Calculated properties

YGaO3 (P63/mmc)
functional: HSE06@PBE
computed lowest direct bandgap: 4.547 eV

Ga3AlP4 (Amm2), +1% biaxial strain in the (001) plane
functional: PBE0@PBE
computed lowest direct bandgap: 2.942 eV

Ga2BP3 (No. 44)
functional: r²SCAN
computed lowest direct bandgap: 1.434 eV

TiZrHf2S8 (No. 111), external pressure of 10 GPa
functional: HSE
computed lowest direct bandgap: 1.391 eV

Zr2LaKO6 (No. 123)
functional: PBE0@PBE
computed lowest direct bandgap: 5.842 eV

ilmenite-type ZnSiO3 (No. 148)
functional: HSE06@PBE
computed lowest direct bandgap: 6.063 eV

cubic InN
functional: HSEsol
computed lowest direct bandgap: 0.477 eV
measured: band gap 0.61 eV (zincblende, direct)

ZnHgSiS4 (No. 82), constrained to the HgZnSiSe4 lattice
functional: GGA-PBE
computed lowest direct bandgap: 1.488 eV